Calculated properties

Ru3RhAl4 in I4/mmm, neutral Al-on-Ru antisite (site 1 of 2), 40-atom cell, from the pure elements by PET-OMAD-S (machine-learned potential) => energy of formation 0.30 eV